InP (F-43m), ordered alloy with Ge on 1 of 8 In sites, neutral In7GeP8 cell of symmetry F-43m, in tension along [111], other stresses relaxed
functional: r2SCAN
ε_trans along [1-10] at ε_axial = +1%: -0.3 %
ε_trans along [1-10] at ε_axial = +2.5%: -0.7 %
ε_trans along [1-10] at ε_axial = +5%: -1.3 %
ε_trans along [1-10] at ε_axial = +7.5%: -1.8 %
ε_trans along [1-10] at ε_axial = +10%: -2.2 %
ε_trans along [1-10] at ε_axial = +12.5%: -2.6 %

ZrO2 (#137), tetragonal structure, uniaxial tension along [100], other stresses relaxed
functional: r2SCAN
ε_trans along [010] at ε_axial = +1%: -0.6 %

Ru (#194), ordered alloy with W substituting for 1 of 16 Ru atoms, electrically neutral P-6m2 cell of Ru15W, tensile test along [0001], fully relaxed apart from the imposed strain
functional: r2SCAN
ε_trans along [2-1-10] at ε_axial = +11.9%: -2.1 %
ε_trans along [2-1-10] at ε_axial = +12.5%: -2.2 %
ε_trans along [2-1-10] at ε_axial = +12.8%: -2.3 %
ε_trans along [2-1-10] at ε_axial = +13.1%: -2.4 %
ε_trans along [2-1-10] at ε_axial = +13.4%: -2.4 %
ε_trans along [2-1-10] at ε_axial = +13.8%: -2.5 %

TaAl3 (#139), D0₂₂, ideal tension in [111], relaxed transverse and shear stresses
functional: r2SCAN
remark: past the first instability in r2SCAN
transverse strain perpendicular to the loading direction and to [1-10] at 15% tensile strain: -3.2 %
transverse strain perpendicular to the loading direction and to [1-10] at 17.5% tensile strain: -3.8 %
transverse strain perpendicular to the loading direction and to [1-10] at 20% tensile strain: -4.5 %
transverse strain perpendicular to the loading direction and to [1-10] at 22.5% tensile strain: -5.1 %
transverse strain perpendicular to the loading direction and to [1-10] at 25% tensile strain: -5.7 %
transverse strain perpendicular to the loading direction and to [1-10] at 27.5% tensile strain: -6.4 %